Simulation summary

We ran r2SCAN+rVV10 on a W dopant on a Si site (site 1 of 2) in 4H-SiC (site fraction 1/16) and found that its cell spin magnetic moment is 2 Bohr magnetons and its max. atomic spin moment m_s is 0.903 Bohr magnetons.